Calculated properties

trigonal Hf6N2O (P-31m) | r2SCAN | Wulff shape elongation 1.09 | equilibrium morphology flatness 1 | relative area of the most exposed facet family in the Wulff construction 50 % | Wulff-averaged surface energy 1.94 J/m² | formation energy of a 5 nm nanoparticle -1.279 eV/atom | sphericity of the Wulff shape 0.94
orthorhombic zirconium pentatelluride (Cmcm) | r2SCAN+rVV10 | Wulff shape elongation 1.51 | equilibrium morphology flatness 2.71 | relative area of the most exposed facet family in the Wulff construction 47 % | Wulff-averaged surface energy 0.28 J/m² | formation energy of a 5 nm nanoparticle -0.478 eV/atom | sphericity of the Wulff shape 0.74